AuZn15 (space group P-6m2, hexagonal) was studied in DFT-r2SCAN, where its interband ε_2 at 0.5 eV equals 181, its interband ε_2 at 0.75 eV equals 44, its interband ε_2 at 1 eV equals 20, its interband ε_2 at 1.25 eV equals 23, its interband ε_2 at 1.5 eV equals 52 and its interband ε_2 at 2 eV equals 46. Within DFT-r2SCAN, Cu3SiO4 (space group I-42m, tetragonal) is found to have a plasma frequency ω_p of 0.96 eV, a √⟨v_F²⟩ of 0.83 ×10⁵ m/s, a ρ_0 × λ of 47.1 ×10⁻¹⁶ Ω m², a smallest intraband plasma frequency of 0.73 eV, a maximum plasma frequency of 1.06 eV and a figure of merit ρλ along the optimal transport axis of 40.2 ×10⁻¹⁶ Ω m². CaAl4S7 (space group Pmn21, orthorhombic) was studied in DFT-HSE06, where its calculated electronic band gap equals 4.52 eV. Within r2SCAN+rVV10, C6H18Si2Te (space group C2/c, monoclinic) is found to have a V/N of 10.7 A^3/atom. orthorhombic perovskite SrOsO3 was studied in DFT-HSE06, where its calculated band gap in one spin channel equals 2.28 eV. La4InSb2 (space group I-42d) was studied in r2SCAN+rVV10, where its slope of ln(magnetic moment) vs. ln(volume) equals 9.13 and its modulus of hydrostatic compression equals 52.3 GPa. Within DFT-r2SCAN, Ti4GaGe7 (space group I-4m2) is found to have an elastic modulus c11 of 244 GPa, an elastic modulus c12 of 89.4 GPa, an elastic modulus c13 of 56.2 GPa, an elastic modulus c33 of 192 GPa, an elastic modulus c44 of 83.3 GPa and an elastic modulus c66 of 113 GPa. TaCrAl (space group Imma, orthorhombic) was studied in DFT-r2SCAN, where its net spin moment equals 0.00 Bohr magnetons per atom. La2NTe (space group P4/nmm, tetragonal) was studied in r2SCAN+rVV10, where its plasma frequency ω_p equals 3.61 eV, its √⟨v_F²⟩ equals 5.41 ×10⁵ m/s, its ρ_0 × λ equals 21.0 ×10⁻¹⁶ Ω m², its smallest intraband plasma frequency equals 1.50 eV, its maximum plasma frequency equals 4.29 eV and its figure of merit ρλ along the optimal transport axis equals 15.0 ×10⁻¹⁶ Ω m². SiTeI (space group C2/m, monoclinic) was studied in r2SCAN+rVV10, where its NN Si–Si separation equals 2.34 angstrom, its NN Si–I separation equals 2.44 angstrom and its NN Si–Te separation equals 2.54 angstrom. Ag5Al7 (space group Pm, monoclinic) was studied in DFT-r2SCAN, where its silver 4d density of states at the Fermi energy per eV per silver atom equals 0.063 and its aluminum 3p density of states at the Fermi energy per eV per aluminum atom equals 0.28. Within r2SCAN+rVV10, AuAl5Te8 (space group P-42m) is found to have a K/G of 1.93, a longitudinal speed of sound of 3.48 km s⁻¹, a shear-wave speed c_s of 1.92 km s⁻¹, a Debye sound velocity v_D of 2.14 km s⁻¹, a θ_Debye of 204 K and a minimal lattice thermal conductivity (k_min) of 0.42 W/mK. MgRu2P (space group Cmcm, orthorhombic) was studied in DFT-r2SCAN, where its elastic modulus c11 equals 285 GPa, its elastic modulus c12 equals 101 GPa, its elastic modulus c13 equals 102 GPa, its elastic modulus c22 equals 199 GPa, its elastic modulus c23 equals 118 GPa and its elastic modulus c33 equals 364 GPa. Within DFT-r2SCAN, PtGa3 (space group Cmcm, orthorhombic) is found to have an elastic modulus c11 of 127 GPa, an elastic modulus c12 of 110 GPa, an elastic modulus c13 of 95.7 GPa, an elastic modulus c22 of 246 GPa, an elastic modulus c23 of 64.7 GPa and an elastic modulus c33 of 163 GPa. Within DFT-r2SCAN, La5CoIn2 (space group Pbam, orthorhombic) is found to have an enthalpy of formation of -0.36 eV atom⁻¹. Within r2SCAN+rVV10, CaY2Po4 (space group P2/m, monoclinic) is found to have an electron effective mass along the b axis of 0.24 mₑ, a conduction-band effective mass along the [101] axis of 0.29 mₑ and a conduction-band effective mass along the [10−1] axis of 2.4 mₑ.